First-principles data

Ba2AuNiSb2 in P-6m2 by GGA-PBEsol -> lowest zone-center optical phonon frequency (negative if imaginary) 32.47 cm^-1